Calculated properties

[PBEsol ΔSCF on r²SCAN+rVV10 geometries] amorphous SiO2 bearing 4.1 OH groups per square nanometer, Nb atom (in Cl3Nb; bonded to 3 Cl, and to 2 O of the surface) of the adsorbed product of the step O-H* + O-NbCl4* → (O)2NbCl3* + HCl (earlier: NbCl5 binds at O-H and loses Cl as HCl), θ = 0.69 nm⁻² (remark: not checked against measurements; one small patch, and a learned potential made the glass; the surface is metastable, as it has a lower form; the product may have lower forms; less sure, as electrons probably drifted into a level that the hole pulls down; less sure for a transition metal in a compound): core-level Nb 3d5/2 binding-energy shift (relative to Nb bonded to 5 Cl in gaseous NbCl5) = -0.61 eV